Computed values

## Hf4TaSe10 in P-1, Nb(Hf) (site 1 of 2), 1-in-8 replacement
HSE06+D3(BJ) results
remark: doubtful: it includes the strain energy of another functional's geometry
ΔE_sub: 2.24 eV

## CaNiAl in Pbcm, (010)-oriented surface, 3.7 Å thick film
HSE06 results
remark: doubtful: it includes the strain energy of another functional's geometry
surface energy per unit area: 1.27 J/m^2

## Ir2CoGa4 in R-3m
GAM results
density of states N(E) averaged over approximately E_F ± 0.4 eV: 0.582 states/eV per atom

## Ni2AuCuSn4 in P-3m1
r2SCAN+SOC results
density of states N(E) averaged over approximately E_F ± 0.4 eV: 0.422 states/eV per atom

## Y2C3N6 in C2/m, Ru(Y), 1-in-6 replacement
r2SCAN results
net magnetic moment of the simulation cell (spin only): 1 Bohr magnetons
largest local spin magnetic moment μ_spin: 0.703 Bohr magnetons

## Ca3Pd2Au7 in C2/m, (100)-oriented surface, 4.5 Å thick film
r2SCAN results
remark: doubtful
work function: 3.88 eV

## AcSbOSe2 in P4/nmm, isolated sheet, 2-layer-thick film
TASK results
VBM depth below vacuum: 4.99 eV

## ScCu4Ga3O8 in P2/m, Cd(Ga) (site 3 of 3), 1-in-6 replacement
HSE06 results
computed largest gap near E_F: 1.836 eV
computed energy of the lowest unoccupied state relative to the highest occupied state: 0.000 eV
net magnetic moment of the simulation cell (spin only): 1 Bohr magnetons
largest local spin magnetic moment μ_spin: 0.295 Bohr magnetons

## TaMoCN in P3m1, neutral N(i), 32-atom simulation cell, with respect to the elemental phases
r2SCAN results
defect formation energy: 3.85 eV

## La2ZnIn in P4/mmm, (110)-oriented surface, 8.0 Å thick film
rev-vdW-DF2 results
density of states N(E) averaged over approximately E_F ± 0.2 eV: 1.031 states/eV per atom

## ZrTa2C3 in C2/c, neutral H(i), 36-atom simulation cell, with respect to the elemental phases
r2SCAN+SOC results
remark: doubtful: it includes the strain energy of another functional's geometry
defect formation energy: 1.72 eV

## IrCo2Al, (110) surface slab, ≈7 Å thick, Al → Ga substitution at the outermost Al sites
r2SCAN results
remark: doubtful
work function: 4.67 eV

## CaCuBi in P4/nmm, Sb(Bi), 1-in-8 replacement
r2SCAN results
density of states N(E) averaged over approximately E_F ± 0.4 eV: 0.116 states/eV per atom

## Zn3V2O8 in R-3m
PBEsol results
C33: 229.9 GPa
C44: 50.22 GPa
maximum zone-centre vibrational frequency of the computational cell: 841.6 1/cm
Voigt-Reuss-Hill Poisson ratio ν_VRH: 0.334
aggregate compressional wave velocity V_P: 6.338 km s⁻¹
shear sound speed (polycrystalline): 3.162 km s⁻¹

## BaO2 in Pnma
HSE06+BSE results
binding energy E_b of the lowest-energy direct exciton: 1.930 eV

## MgSbTe2Br in C2/m
HSE06 results
average distance from Sb to its 5 nearest neighbors: 3.057 angstrom